Simulation summary

We ran DD-PBE0 on HSE06 geometries on Hf on Al's site next to S on N's site in wurtzite AlN [P63mc] (charge 0, spin 1, about C3v symmetry, nucleus: N with 4 Al at 1.93 to 1.96 Å and 1 Hf at 2.45 Å, 2.45 Å from the atom with the most spin) and found that its ¹⁴N isotropic hyperfine coupling constant is -1.35 MHz, its ¹⁴N anisotropic hyperfine constant b (A∥ = a + 2b) is -0.56 MHz, its ¹⁴N nuclear quadrupole coupling constant is 0.50 MHz and its integrated spin magnetization in the atom's Voronoi volume is 0.057 electrons.